Simulation summary

formula & method & electronic DOS in a window of about ±0.4 eV centered on the Fermi energy [states/eV per atom] \\
\hline
Ir & DFT (PBE) & 0.919 \\